{"formula": "elementary step RuO₄* → RuO₃* + O* on RuSi(110) (CsCl structure, Ru/Si termination) precovered with 6.2 Cl nm⁻²", "case": "0.97 nm² cell", "xc": "RPBE//rev-vdW-DF2", "remark": "the saddle has no imaginary mode on a rigid slab; the surface itself rearranges; the layer rearranges into a higher form than its reference, and a lower one may exist; the search may have missed a lower arrangement of the layer", "saddle-point energy with respect to the gaseous reactant [eV]": -1.38, "ΔETS relative to the clean surface (gas-phase reference for both) [eV]": 0.93}
{"formula": "[Hg(C₃H₄N₂)₂(H₂O)₂]²⁺ in aqueous solution", "case": "distorted seesaw, singlet, ligand bound by 2 ring N, protonated at ring N ×2; ligand, in any protonation state: pyrazole", "xc": "ωB97M-V/SMD//B3LYP-D4 with no outer waters", "IAO-derived charge on the mercury atom [e]": 1.39, "mean intrinsic atomic orbital charge per pyrazole ligand [e]": 0.25, "average IAO charge per water ligand [e]": 0.06, "charge of the most positive hydrogen atom in the intrinsic atomic orbital basis [e]": 0.429}
{"formula": "reaction AlH(N(CH3)2)* → AlH* + N(CH3)2* on Al/Cu-terminated θ-CuAl2(101)", "xc": "harmonic transition-state theory on rev-vdW-DF2", "remark": "this method missed its lab check on barriers", "log10(kf/s⁻¹) at 200 °C": 3.1, "log10(kf/s⁻¹) at 300 °C": 4.9, "log10(kf/s⁻¹) at 400 °C": 6.1, "log10 of the site-normalized backward rate constant in s⁻¹ at unit coverages, 300 °C": 6.2}
{"formula": "Al4Ca", "sg": "I4/mmm", "case": "rearranged defect that began as C on Al's site, begun on the 4d Al site", "xc": "r2SCAN + defect scattering theory", "remark": "not checked against measurements; a host atom left its site as it relaxed; may depend on the cell's size", "isotropic average of the dilute-limit defect resistivity per at.% [μΩ cm per at.%]": 70.1, "Δρ0,a/c in the dilute limit [μΩ cm per at.%]": 46.9, "out-of-plane (c-axis) residual resistivity per at.%, dilute limit [μΩ cm per at.%]": 116}
{"formula": "amorphous indium gallium zinc oxide with an atomic ratio of In:Ga:Zn = 2:1:3", "case": "In atom (with a share of the trapped electrons; neighbours O at 2.10, 2.15, 2.22 and 2.37 Å; nearest metal Zn at 2.77 Å; 1.71 Å from the defect) at an O vacancy (charge 0; the missing O was bonded to 2 In, 1 Ga and 1 Zn; nearest metals In at 1.7 Å, Zn at 1.9 Å, Ga at 2.1 Å, In at 2.7 Å and Zn at 3.7 Å)", "xc": "r2SCAN ΔSCF", "remark": "not checked against measurements; a learned potential made the glass", "In 3d chemical shift in binding energy, referenced to the average of all In sites in the defect-free film [eV]": -0.41}
{"formula": "amorphous In-Ga oxide (In:Ga = 3:1)", "case": "O atom (bonded to 2 In and 1 Ga; 2.95 Å from the defect) at an O vacancy holding one H (charge -1; as H on metal; the missing O was bonded to 3 In and 1 Ga; nearest metals In at 2.1 Å, In at 2.2 Å, Ga at 2.5 Å, In at 2.7 Å and In at 3.6 Å)", "xc": "LAK on r2SCAN geometries", "remark": "such values missed their lab check; a learned potential made the glass; it may ionize in a larger cell; metals trap two of the electrons, and in HSE06 such forms are almost never as stable as charge +1", "¹⁷O quadrupolar coupling constant C_Q [MHz]": 4.57}
{"formula": "AlIr", "sg": "Pm3̄m", "case": "silver diffusing by the vacancy mechanism, on Al's site, paired with a vacancy of Al", "xc": "RPBE on r2SCAN geometries", "remark": "not checked against measurements; activation energies built on it missed their lab check", "3D migration barrier [eV]": 2.33, "highest saddle-point energy for solute jumps, relative to the most stable solute–vacancy pair [eV]": 2.33}
{"formula": "a-Ga-Zn-O (cation ratio Ga:Zn = 5:1)", "case": "Ga atom (bonded to 5 O; 3.36 Å from the defect) at an O vacancy holding one H (charge -1; as H on metal; the missing O was bonded to 3 Ga; nearest metals Ga at 1.6 Å, Ga at 2.1 Å, Ga at 2.2 Å, Zn at 3.2 Å and Ga at 3.6 Å)", "xc": "r2SCAN", "remark": "not checked against measurements; a learned potential made the glass; metals trap two of the electrons; without the cell's charged background, about 0.2 eV higher per unit of positive charge; with the core hole its sign may differ", "initial-state contribution to the Ga 1s binding energy shift from the average over Ga atoms in the defect-free film [eV]": -0.41, "Ga 1s BE shift (initial state only, same atom, defective minus pristine) [eV]": -0.35}
{"formula": "amorphous indium gallium zinc oxide with an atomic ratio of In:Ga:Zn = 3:2:1", "case": "O vacancy (charge +1; the missing O was bonded to 1 In and 2 Ga; nearest metals Ga at 1.8 Å, Ga at 2.1 Å, In at 2.6 Å, Ga at 3.3 Å and Zn at 3.6 Å)", "xc": "HSE06", "remark": "not checked against measurements; a learned potential made the glass; it may ionize in a larger cell", "ΔE vs. the mean of the q+1 and q−1 charge states (state q never stable if ΔE > 0) [eV]": 1.16}
{"formula": "SiCl adsorbed on the Si-terminated Mo₃Si(110) surface pre-covered by 11.8 O nm⁻²", "case": "1.35 nm² cell", "xc": "r2SCAN+rVV10//rev-vdW-DF2", "remark": "the same calculation in rev-vdW-DF2 missed its lab check on clean surfaces; the surface itself rearranges; the layer rearranges into a higher form than its reference, and a lower one may exist; an adsorbed state may be short-lived; the layer has a lower arrangement that the search missed; the clean surface was searched harder than the layer", "change in adsorption energy relative to the clean surface (positive = weaker binding) [eV]": 0.61}
{"formula": "anatase (TiO₂)", "case": "manganese incorporated on the titanium sublattice, net spin 3 μB at charge 0 and 4 μB at charge -1", "xc": "r2SCAN", "remark": "from an extrapolated curve; such barriers missed their lab check, and real ones can be far lower", "Eb (Marcus), electron capture, q = 0 [eV]": 0.06}
{"formula": "amorphous In-Ga-Zn oxide (In:Ga:Zn = 10:1:1)", "case": "In atom (bonded to 6 O at 2.07 to 2.39 Å), defect-free, quenched sample 5", "xc": "LAK on r2SCAN geometries", "remark": "such values missed their lab check, which had only other elements; a learned potential made the glass", "¹¹⁵In quadrupolar coupling constant C_Q [MHz]": -129}